First-principles data

We ran PET-OMat-S (machine-learned potential) on Co3 Ge2 Hf3 Si1 [P-62m] and found that its shear modulus (Hill average) is 81.05 GPa, its Young's modulus (Hill average) is 209.7 GPa, its elastic constant C11 is 244.9 GPa, its elastic constant C12 is 113.4 GPa, its elastic constant C13 is 134.1 GPa and its elastic constant C33 is 277.8 GPa. When O1 Te1 V1 [Pmn21] is calculated with PET-OMat-S (machine-learned potential) (remark: doubtful: it relaxed to a cell whose proportions differ from the given one's by over 8%), the shear modulus (Hill average) is 18.29 GPa and the Young's modulus (Hill average) is 45.07 GPa.